Simulation summary

Compound	Space group	System	Method	Calculated band gap [eV]
4H-Ge	P63/mmc	(0001) surface, 13.2 Å film, hydrogen-capped	HSE	0.93